SnSi5C6 [Pmm2, #25] | GFN1-xTB (tight binding) | atomic volume: 11.6 Å³/atom